When the aqueous species Ag(SO4)2(H2O)³⁻ (T-shaped, singlet, ligand bound by 2 sulfuryl O; ligand, in any protonation state: sulfate) is calculated with ωB97M-V/SMD//B3LYP-D4 with 12 explicit outer waters, the total intrinsic atomic orbital (IAO) charge on the outer waters is -0.64 e.
We ran ωB97M-V/SMD//B3LYP-D4 with 12 explicit outer waters on [TiF(OH)3(H2O)2]⁻(aq) (oct., spin mult. 2) and found that its total intrinsic atomic orbital (IAO) charge on the outer waters is -0.30 e.
When the monocation [Fe(C6H5O2)(H2O)4]⁺ in water solution (octahedral, quintet, ligand bound by 1 phenolic O and 1 phenolic OH, protonated at coordinated phenolic O; ligand, in any protonation state: catecholate) is calculated with ωB97M-V/SMD//B3LYP-D4 with 12 explicit outer waters, the total intrinsic atomic orbital (IAO) charge on the outer waters is 0.33 e.